Ca3In2As4 in Pnnm was studied in DFT (r2SCAN), where its volume equals 25.9 A^3/atom.

CsClO4 in I41/amd, No. 141 was studied in hybrid DFT (HSE06), where its computed Eg^dir equals 7.70 eV.

TlBa2IO6 in Fm-3m was studied in hybrid DFT (HSE06), where its computed bandgap energy equals 2.08 eV.

VMn2SbO6 in P21/c, No. 14 was studied in r²SCAN+U, where its band-edge d-orbital character (lesser of donor at the valence edge and acceptor at the conduction edge) equals 4 %.

ordered Hg0.5Cd0.5O in R-3m, No. 166 was studied in DFT (PBEsol), where its formation energy per atom equals -0.74 eV per atom.

Ni3ZnMg2O6 in P2/m, No. 10 was studied in DFT (r2SCAN), where its volume equals 9.2 A^3/atom.

Within DFT (PBE), Cr3O8B2 in P-1, No. 2 is found to have a density ρ of 4.30 g/cm3, a formation energy ΔEcp relative to the most competing phases of 41 meV/atom and a cohesive energy of 5.90 eV per atom.

Within r²SCAN+U, BaFeSi4O10 in P4/ncc is found to have a formation energy per atom of -3.00 eV per atom.

CsLaO2 in P63/mmc was studied in hybrid DFT (HSE06), where its computed Eg^dir equals 4.32 eV.

Within hybrid DFT (HSE06), ZnAlPSe in Pmc21 is found to have a computed bandgap energy of 3.16 eV.

CdTl2F4 in I4/mmm, No. 139 was studied in an optimally tuned hybrid (PBE-based), where its short-range HFX fraction αSR (tuned) equals 61.6 % and its quadratic spread of the Wannier function used to tune the functional equals 1.89 Å².

Within r²SCAN+rVV10, W2AuS4Br in Pmc21, No. 26 is found to have a bulk modulus B0 of 42 GPa.